| Crystal | Symmetry | Theory | E_f [eV atom⁻¹] | lab value |
|---|---|---|---|---|
| CaTcO₃ | Pnma | DFT (r2SCAN) | -2.43 | - |
| InCr(BF4)F2 | P1 | r²SCAN+U | -2.64 | - |
| indium monoselenide | I4/mmm | DFT (r2SCAN) | -0.61 | InSe (phase not stated): formation enthalpy -118 kJ/mol, or -0.6115 eV/atom (298.15 K) |
| Nb₅S₄ | I4/m | DFT (r2SCAN) | -1.02 | - |
| LaSbF₈ | P2₁/m | DFT (r2SCAN) | -3.26 | - |
| MgNiF₆ | R3̄ | r²SCAN+U | -2.41 | - |
| Ba₃Bi₂MgO₉ | P3̄m1 | DFT (r2SCAN) | -2.18 | - |
| AgAuF5 | P-1 | DFT (r2SCAN) | -1.26 | - |
| SrAlGeH | P3m1 | DFT (r2SCAN) | -0.61 | - |
| Co₄MnSe₈ | F4̄3m | DFT (r2SCAN) | -0.39 | - |
| Sr₂OTe | P4/nmm | r²SCAN+rVV10 | -2.54 | - |
| RbYbBr₃ | Pnma | r²SCAN+rVV10 | -2.14 | - |
| eitelite Na₂Mg(CO₃)₂ | - | DFT (r2SCAN) | -2.04 | - |
| NdSbTe | P4/nmm | r²SCAN+rVV10 | -1.41 | - |
| ordered Hg₀.₂₅Zn₀.₇₅S | Pmn2₁ | DFT (r2SCAN) | -0.78 | - |
| Cs₃Sr₂PaS₆ | C2/m | r²SCAN+rVV10 | -2.01 | - |
| Sr₂ZnIrO₆ | I4/m | DFT (r2SCAN) | -2.01 | - |
| CrNiP | P6̄2m | DFT (r2SCAN) | -0.59 | - |
| dihafnium silicide | I4/mcm | DFT (r2SCAN) | -0.79 | formation enthalpy -190 kJ/mol (298 K) |
| Sr₃Zr₂O₇ | I4/mmm | DFT (r2SCAN) | -3.45 | - |
| NiSiF6 | R-3 | r²SCAN+U | -3.01 | - |
| monoclinic lanthanum dititanate | - | DFT (r2SCAN) | -3.64 | - |
| aluminum vanadate | C2/m | DFT (r2SCAN) | -2.85 | - |
| Sr₂CuO₂Br₂ | I4/mmm | r²SCAN+rVV10 | -2.23 | - |